DFT results

crystal; symmetry; system; functional; density of states within about 0.4 eV of the Fermi energy [states/eV per atom]
SnW₂MoS₈; #25; sulfur-site phosphorus (next to 1 Mo and 2 W), sublattice concentration 1/16; vdW-DF-cx; 0.306